First-principles data

Hg4ZnSe2Te3 (R3m), +3% shear strain between [0001] and [1-100]; DFT-PBEsol; energy relative to the unstrained cell 1.171 meV/atom; shear stress 0.404 GPa
ZrCe₂O₆ (#164); DFT-PBEsol (remark: doubtful); mean distance to the nearest neighbour 2.241 Å
RuP₄ (#20), in the FeP₄ lattice; TASK; mean electron mass 0.33 m_e
SnCd₂Ag₄GeS₈ (#6), P = 3 GPa; SCAN; hole mass (harmonic mean over directions) 0.444 m_e
ZnWSi₂ (#119), in the WZnAl₂ lattice; DFT (r2SCAN); density of states within about 0.2 eV of the Fermi level 0.574 states/eV per atom; mean Fermi velocity 4.511 10⁵ m/s
GaFeY (#129), biaxially strained by -1% in the (110) plane; DFT (r2SCAN); reflectance at 589 nm 49.42 %; refractive index at 589 nm 2.633; extinction coefficient at 589 nm 2.761; refractive index at 193 nm 1.568; extinction coefficient at 193 nm 1.924
Fe₅HfB₂ (#71); DFT-PBEsol; computed band gap 0.00 eV
ZrMoSe₃Te (#6); MS-B86bl; density of states within about 0.2 eV of the Fermi level 0.626 states/eV per atom
InScO₃ (#194); LDA (VWN) (remark: doubtful); hole mass (harmonic mean over directions) 0.681 m_e
full-Heusler Co₂FeGe; DFT-PBEsol; density of states within about 0.2 eV of the Fermi level 1.168 states/eV per atom; mean Fermi velocity 2.081 10⁵ m/s; spin polarisation near the Fermi level -67.62 %; largest spin moment on one atom 2.742 μB
In₃YMg₂ (#65); DFT (LDA) (remark: doubtful: it includes the strain energy of another functional's geometry); energy of formation -0.38 eV/atom
ZrNbSi2 (P-6m2), at 5 GPa; DFT (LDA); density of states within about 0.2 eV of the Fermi level 0.464 states/eV per atom; mean Fermi velocity 5.525 10⁵ m/s
CdZr₂C (#194); BEEF-vdW; energy of formation -0.57 eV/atom
ZnBe₂Mg₂Te₅ (#160), P = 2 GPa; DFT (r2SCAN); density of states within about 0.2 eV of the Fermi level 0.204 states/eV per atom
Ti₂GeSiO₈ (#82); DFT (LDA); computed smallest direct gap 2.458 eV
Ba2ZnF6 (I4/mmm); DFT (LDA); energy of formation -3.57 eV/atom
GaCu₂AgTe₄ (#121), biaxially strained by +2% in the (001) plane; DFT (r2SCAN); strain normal to the (001) plane -2.803 %
O₂BrF (#9), P = 1 GPa; HSE06+D3; computed smallest direct gap 4.398 eV
Sn₂SSe₃ (#8); rVV10; energy of formation -0.24 eV/atom
PuCs₂O₂Cl₄ (#12); PBEsol+SOC; net moment 0.18 μB/atom
Zn2Ge2PAs3 (P1), -2% uniaxial strain along [100]; CHGNet 0.3.0 (machine-learned potential); volume 22.9 Å³/atom
AlLuZnSe₄ (#82), P = 1 GPa; HSEsol; computed smallest direct gap 2.848 eV; median energy of the optical transitions 5.689 eV
D03 AlFe₃, [111] axis strained uniaxially by -3.6%; DFT-PBEsol; net moment 1.40 μB/atom; vs expt.: unstrained AlFe3 (Fm-3m): saturation moment per atom = 1.3 μB
YInCO (R-3m); LAK; volume 16.2 Å³/atom